Simulation summary

crystal, space group, system, functional, calculated band-gap energy [eV], measured
orthorhombic iron ditelluride, -, at 3 GPa, hybrid DFT (HSE06), 1.11, "FeTe2 (marcasite, Pnnm) at ambient pressure: band gap = 0.92 eV (polycrystal, thermal gap, from data above 600 K)"
SrMg2PtPb, Fmm2, -, HSE03, 0.00, -